1. YZn3Ga in I4mm: r2SCAN meta-GGA average QTAIM charge of Y 1.68 e, average QTAIM charge of Zn -0.33 e, average QTAIM charge of Ga -0.70 e